Q: What does r²SCAN+rVV10 give for calcium sulfate (010) with a zirconium monosulfide (001) overlayer?
A: The shortest interatomic distance across the interface is 2.69 Å and the interface dipole barrier is 0.385 eV.

Task: estimate the DFT (r2SCAN) result for tetragonal CaZr2Ir2 (I4/mmm).
Answer: G 33 GPa and elastic modulus 91 GPa

Q: What does r²SCAN+rVV10 with HSE06 band edges give for a silver hexafluorotantalate (001)/CsCuO (100) stack?
A: The E_v(film) - E_v(substrate) is -3.87 eV and the E_c(film) - E_c(substrate) is -0.860 eV.

Q: What does r²SCAN+rVV10 with HSE06 band edges give for tetragonal lead titanate (100) contacted by BaMoO3 (100) (remark: this method failed a lab check: a barrier's change between two metals on one substrate)?
A: The barrier height Φ_Bn is 0.573 eV and the barrier height Φ_Bp is 2.28 eV.

Q: What does r²SCAN+rVV10 give for Ba2ZnN2 (110) with a rhombohedral alumina (01-12) overlayer?
A: The W_sep is 1.20 J/m2, the shortest interatomic distance across the interface is 1.91 Å and the interface dipole barrier is 1.93 eV.

Task: estimate the r²SCAN+rVV10 with HSE06 band edges result for Pnma SrCaSn(001) on Cmc21 Bi2GeO5(110).
Answer: E_v(film) - E_v(substrate) 3.55 eV and E_c(film) - E_c(substrate) 0.635 eV

Task: estimate the r²SCAN with HSE06 band edges result for cadmium selenide (10-10) covered by titanium disilicide (remark: this method failed a lab check: a barrier's change between two contacts on one III–V crystal; this method failed a lab check: a barrier's change between two nitrides or other such compounds on Si or Ge).
Answer: barrier height Φ_Bn -0.0515 eV and barrier height Φ_Bp 1.47 eV

Q: What does r²SCAN+rVV10 with HSE06 band edges give for a strontium chloride (111)/PdP2O6 (210) stack?
A: The E_v(film) - E_v(substrate) is -0.343 eV and the E_c(film) - E_c(substrate) is 2.35 eV.